CdGeNP (P3m1) by PET-MAD-S 1.6 (machine-learned potential) -> average volume per atom 18.2 Å^3/atom
Ba2CaHf3O9 (Cmmm) by hybrid DFT (HSE06) -> calculated band gap 5.23 eV
BaLuO2I (Cmcm) by hybrid DFT (HSE06) -> calculated band gap 4.15 eV
Cd2SSe (P-4m2) by PET-MAD-S 1.6+D3(BJ) (machine-learned potential) (remark: without LO-TO splitting) -> top zone-centre optical mode 256 cm^-1
Pd2Ni2GeSi3 (Pm), +1% (001) biaxial strain by SevenNet-l3i5 (machine-learned potential) -> elastic strain energy 1.292 meV atom⁻¹, ⟨σ∥⟩ (tension positive) 1.460 GPa
Mg2SnSe6O, sheet by r2SCAN+D3(BJ) (remark: doubtful) -> IP 6.36 eV
NaAg4Sb2 (R-3m) by vdW-DF-C09 -> N(E) within ~0.2 eV of EF 0.302 states/eV per atom
TlYSn2O6 (I-42m) by DFT (PBEsol) -> average volume per atom 13.1 Å^3/atom